According to ωB97M-V//ωB97X-D3(BJ), the gas-phase dissociative ionization e⁻ + GaPhCl2 → GaPhCl + Cl⁺ + 2 e⁻ (remark: not checked against measurements) has a thermochemical threshold Eth(0 K) of 17.40 eV.

According to r²SCAN-D4//ωB97X-D3(BJ), the gas-phase dissociative ionization e⁻ + SF4Cl → SF3Cl + F⁺ + 2 e⁻ (remark: not checked against measurements) has a thermochemical threshold Eth(0 K) of 19.71 eV.